Computed values

NbV3Mn4 in Pmmm / r2SCAN meta-GGA / states at the Fermi level per eV per atom of its element (Nb 4d) 0.67 / states at the Fermi level per eV per atom of its element (V 3d) 0.44 / states at the Fermi level per eV per atom of its element (Mn 3d) 0.43
ZrRhPt in P63/mmc / r2SCAN meta-GGA / states at the Fermi level per eV per atom of its element (Zr 4d) 0.64 / states at the Fermi level per eV per atom of its element (Rh 4d) 0.40 / states at the Fermi level per eV per atom of its element (Pt 5d) 0.23